rhombohedral ZrVC2 (R-3m, No. 166), Ta on the vanadium site, 1 in 7
functional: r²SCAN
near-Fermi-level density of states (DOS, window half-width ≈ 0.4 eV): 0.393 states/eV per atom

monoclinic Sn2CSi5 (Cm, No. 8)
functional: PBEsol
near-Fermi-level density of states (DOS, window half-width ≈ 0.4 eV): 0.293 states/eV per atom

hexagonal Be2YN2Br (P-6m2, No. 187), Se on the Br site, 1 in 4
functional: LAK
remark: doubtful: the average over energy may be far from the value at the Fermi level itself, and can even change the other way
near-Fermi-level density of states (DOS, window half-width ≈ 0.4 eV): 0.236 states/eV per atom

monoclinic Zr5CN4 (C2/m, No. 12), neutral vacant Zr site (next to 6 N), 30-atom cell
functional: PBEsol
near-Fermi-level density of states (DOS, window half-width ≈ 0.4 eV): 0.239 states/eV per atom